Computed values

- Rb$_4$HCl$_2$Br [P2/m], +0.5% uniaxial strain along [100]: DFT (r2SCAN) atomic volume 36.2 Å^3/atom
- TaRuBi [F$\bar{4}$3m]: DFT (LDA) harmonic average of the effective mass of holes over crystal directions 0.638 mₑ
- CsLiSnBr$_6$ [P312]: rev-vdW-DF2 enthalpy of formation -1.33 eV per atom
- W$_3$MoS$_4$O$_4$ [Pm], -3% uniaxial strain along [100]: r2SCAN+D3(BJ) longest center-to-vertex distance in the W coordination polyhedron 2.066 Å, mean strain normal to the load axis 0.808 %
- Fr$_3$Cs$_3$H$_2$Br$_4$ [C2/m]: DFT (r2SCAN) lowest zone-centre optic mode frequency (negative when imaginary) 20.87 cm⁻¹, mean high-frequency relative permittivity 2.623, orientationally averaged refractive index in the long-wavelength limit 1.620
- SnGe$_7$Si$_4$ [P1], -0.8% biaxial strain in the (001) plane: GFN1-xTB (tight binding) (remark: doubtful: the gap is so narrow that the bands may be crossed or inverted) computed lowest direct bandgap 0.295 eV
- Hf$_2$TiGeC$_4$ [P3m1], on the lattice of Hf2TiSiC4: mBJ computed band gap 1.56 eV
- PdPt$_2$Bi$_2$ [R$\bar{3}$m]: DFT (PBEsol) (remark: without LO-TO splitting) highest optical phonon frequency at Γ 167 cm⁻¹
- MgLaZnIn$_2$ [I$\bar{4}$m2]: DFT (r2SCAN) lattice parameter a 4.529 Å, lattice parameter c 12.06 Å, theoretical density 6.148 g cm⁻³, nearest-neighbor distance averaged over all atoms 2.925 Å
- Sn2AsS [R-3m]: DFT (LDA) atomic volume 22.7 Å^3/atom
- Nb$_2$CoAl$_8$ [P4/mmm]: MACE-MPA-0 (machine-learned potential) (remark: without LO-TO splitting) highest optical phonon frequency at Γ 398 cm⁻¹
- ZnHfN$_2$ [P3m1], at 10 GPa: GW (G0W0 from r2SCAN) computed lowest direct bandgap 3.877 eV
- Ca$_2$CdSe$_3$ [Immm]: r2SCAN+D3(BJ)-ATM lowest zone-centre optic mode frequency (negative when imaginary) -65.58 cm⁻¹
- Cs$_3$TeO$_4$F [P$\bar{4}$3m], -1.5% biaxial strain in the (111) plane: hybrid DFT (HSE06) computed lowest direct bandgap 5.066 eV
- Cs$_2$K$_2$OCl$_2$ [I4/mmm]: DFT (PBEsol) enthalpy of formation -1.63 eV per atom
- Sc$_6$Bi$_4$SeS [C2/m]: DFT (PBEsol) mean density of states in a window of roughly ±0.4 eV centred on E$_F$ 0.460 states/eV per atom, VRH shear modulus G 38.45 GPa, modulus of elasticity (Hill average) 98.06 GPa, highest phonon frequency at q = 0 for the cell used in the calculation 279.5 cm⁻¹, mixing enthalpy with respect to Immm Sc$_3$Bi$_2$Se and Immm Sc$_3$Bi$_2$S 0.619 meV/atom, VRH Poisson's ratio 0.275
- Zr$_3$Au [P4/mmm]: DFT (r2SCAN) theoretical density 9.060 g cm⁻³, nearest-neighbor distance averaged over all atoms 3.031 Å, lattice parameter a 3.243 Å, lattice parameter c 8.204 Å, average Zr-site bond length (14 nearest neighbors) 3.289 Å
- PtCuAl$_2$ [P$\bar{6}$m2]: DFT (PBEsol) compression modulus 148 GPa
- SrCdCu$_4$O$_6$ [Pmm2]: DFT (r2SCAN) longest center-to-vertex distance in the Cd coordination polyhedron 2.569 Å
- solid hydrogen peroxide (HO) [P41212]: rVV10 lowest zone-centre optic mode frequency (negative when imaginary) 99.67 cm⁻¹
- CaPtO3 [Cmcm]: DD-r2SCANH computed lowest direct bandgap 3.028 eV
- GaAlB$_2$P$_4$ [Pm]: DFT (r2SCAN) enthalpy of formation -0.26 eV per atom
- Ir2PdZn4 [I4/mmm]: r2SCAN+SOC atomic volume 15.0 Å^3/atom
- LiInO$_2$ [R3m]: mBJ (remark: doubtful) harmonic average of the effective mass of holes over crystal directions 2.173 mₑ
- CuAlSnTe4 [I-4]: DFT (PBEsol) (remark: without LO-TO splitting) highest optical phonon frequency at Γ 301 cm⁻¹
- Mg2Zn3S4Se [I-4m2]: DFT (r2SCAN) enthalpy of formation -1.21 eV per atom
- Cu$_2$GeSeTe$_2$ [Cm]: DFT (PBEsol) atomic volume 24.4 Å^3/atom
- NbCoNiAl [F$\bar{4}$3m]: SevenNet-l3i5 (machine-learned potential) (remark: without LO-TO splitting) highest optical phonon frequency at Γ 240 cm⁻¹
- W$_2$Nb$_5$ [R$\bar{3}$m]: hybrid DFT (HSE06) computed band gap 0.00 eV
- CuAlBi [P63mc]: WC mean density of states in a window of roughly ±0.2 eV centred on E$_F$ 0.415 states/eV per atom
- KIrS$_2$ [R$\bar{3}$m]: r2SCAN+D3(BJ)-ATM average electron effective mass 0.41 mₑ
- SrCa$_3$Ru$_4$P$_4$ [I4mm]: hybrid DFT (HSE06) enthalpy of formation -0.97 eV per atom